Q: What does r2SCAN+rVV10 give for tricarbonyl(trimethylenemethane)ruthenium adsorbed on a full inhibitor layer of trimethoxy(propyl)silane (bound by Si(nPr)(OMe)3 + H* → SiC5H13O2* + CH4O; 2.0 per nm²), less one molecule per cell, on W native oxide, modeled as a-WO$_{3}$ with 4.1 OH/nm² (1.46 nm² cell) (remark: not checked against measurements; one patch of a glass that a learned potential made)?
A: The molecular adsorption energy (negative if bound) is -0.82 eV.

Q: What does HSE06-D3(BJ)//r2SCAN+rVV10 give for Mo(CO)6 adsorbed on a full inhibitor layer of benzotriazole (bound by benzotriazole + OH* → C6H4N3* + H2O; 3.6 per nm²), less one molecule per cell, on a-Al$_{2}$O$_{3}$ with an OH site density of 7.2 sites/nm² (1.11 nm² cell) (remark: not checked against measurements; includes a rearrangement of the surface; one patch of a glass that a learned potential made; the slab has a lower form)?
A: The molecular adsorption energy (negative if bound) is -0.83 eV.

Q: What does ωB97M-V//r2SCAN+rVV10 give for phenol adsorbed on amorphous Si$_{3}$N$_{4}$ film surface with NH$_{2}$ and NH site densities of 4.3 and 4.3 nm⁻², respectively (1.16 nm² cell) (remark: not checked against measurements; one patch of a glass that a learned potential made; the slab has a lower form)?
A: The molecular adsorption energy (negative if bound) is -1.09 eV.

Task: estimate the rev-vdW-DF2//r2SCAN+rVV10 result for H2O adsorbed on a full inhibitor layer of acetic acid (bound by AcOH + OH* → C2H3O2* + H2O; 4.5 per nm²) on hydroxylated monoclinic ZrO$_{2}$($\bar{1}$11) with 4.5 bridging OH nm⁻² (1.33 nm² cell) (remark: r2SCAN+rVV10 missed its lab check on layers' densities and losses).
Answer: molecular adsorption energy (negative if bound) -1.09 eV

Q: What does rev-vdW-DF2//r2SCAN+rVV10 give for (1-ethyl-1,4-cyclohexadiene)(ethylbenzene)ruthenium adsorbed on a full inhibitor layer of pyridine (bound by pyridine → pyridine*; 2.5 per nm²), less one molecule per cell, on bare Ru(0001) (1.57 nm² cell) (remark: not checked against measurements)?
A: The molecular adsorption energy (negative if bound) is -1.33 eV.

Q: What does optB88-vdW//r2SCAN+rVV10 give for HfCl4 adsorbed on a full inhibitor layer of butanethiol (bound by BuSH → C4H9S* + ½ H2; 6.1 per nm²) on Cu(111) (clean surface) (1.48 nm² cell) (remark: not checked against measurements)?
A: The molecular adsorption energy (negative if bound) is -0.44 eV.

Task: estimate the HSE06-D3(BJ)//r2SCAN+rVV10 result for MoF6 adsorbed on a-TiO$_{2}$ with an OH site density of 4.1 sites/nm² (1.46 nm² cell) (remark: not checked against measurements; one patch of a glass that a learned potential made).
Answer: molecular adsorption energy (negative if bound) -0.86 eV

Task: estimate the ωB97M-V//r2SCAN+rVV10 result for tricarbonyl(trimethylenemethane)ruthenium adsorbed on a full inhibitor layer of benzoic acid (bound by PhCOOH + OH* → C7H5O2* + H2O; 0.7 per nm²) on methylated amorphous SiO2 (a model of SiOCH), with 2.8 Si-CH3 and 1.4 OH per nm² (1.45 nm² cell) (remark: not checked against measurements; one patch of a glass that a learned potential made; the slab may have a lower form).
Answer: molecular adsorption energy (negative if bound) -0.65 eV

Q: What does optB88-vdW//r2SCAN+rVV10 give for tetrakis(dimethylamido)hafnium adsorbed on a full inhibitor layer of trichloro(propyl)silane (bound by Si(nPr)Cl3 + H* → SiC3H7Cl2* + HCl; 2.5 per nm²) on a-HfO$_{2}$ with an OH site density of 6.7 sites/nm² (1.19 nm² cell) (remark: not checked against measurements; one patch of a glass that a learned potential made)?
A: The molecular adsorption energy (negative if bound) is -1.17 eV.

Q: What does optB88-vdW//r2SCAN+rVV10 give for MoOF4 adsorbed on a-Ta$_{2}$O$_{5}$ with an OH site density of 4.7 sites/nm² (1.27 nm² cell) (remark: not checked against measurements; includes a surface proton's move; one patch of a glass that a learned potential made; the slab has a lower form)?
A: The molecular adsorption energy (negative if bound) is -1.70 eV.

Task: estimate the optB88-vdW//r2SCAN+rVV10 result for MoCl5 adsorbed on a full inhibitor layer of aniline (bound by aniline → C6H6N* + ½ H2; 4.5 per nm²), less one molecule per cell, on clean (100) surface of TiN (1.78 nm² cell) (remark: not checked against measurements; the adsorbed precursor is ionized, so this holds only at about one per cell).
Answer: molecular adsorption energy (negative if bound) -1.42 eV

Task: estimate the rev-vdW-DF2//r2SCAN+rVV10 result for TiCl4 adsorbed on Mo(110) (clean surface) (1.12 nm² cell) (remark: this method missed its lab check on desorption; the adsorbed molecule has a nearly broken bond).
Answer: molecular adsorption energy (negative if bound) -3.62 eV

Q: What does rev-vdW-DF2//r2SCAN+rVV10 give for MoO2Cl2 adsorbed on a full inhibitor layer of bis(dimethylamino)dimethylsilane (bound by SiMe2(NMe2)2 → SiC6H17N2* + ½ H2; 1.2 per nm²) on Pt(111) (clean surface) (1.67 nm² cell) (remark: not checked against measurements)?
A: The molecular adsorption energy (negative if bound) is -1.28 eV.

Q: What does optB88-vdW//r2SCAN+rVV10 give for bis(ethylcyclopentadienyl)ruthenium adsorbed on a full inhibitor layer of aniline (bound by aniline → C6H6N* + ½ H2; 2.0 per nm²), less one molecule per cell, on Co(0001) (clean surface) (1.47 nm² cell) (remark: not checked against measurements)?
A: The molecular adsorption energy (negative if bound) is -1.19 eV.

Task: estimate the r2SCAN+rVV10 result for tetrakis(dimethylamido)zirconium adsorbed on a full inhibitor layer of acetylacetone (enol) (bound by Hacac → C5H7O2* + ½ H2; 2.7 per nm²), less one molecule per cell, on W(110) (clean surface) (1.48 nm² cell) (remark: not checked against measurements).
Answer: molecular adsorption energy (negative if bound) -0.91 eV

Task: estimate the HSE06-D3(BJ)//r2SCAN+rVV10 result for BCl3 adsorbed on bare Ge(100), with buckled dimers (p(2×2)) (1.28 nm² cell) (remark: not checked against measurements; the adsorbed molecule has a nearly broken bond).
Answer: molecular adsorption energy (negative if bound) -1.07 eV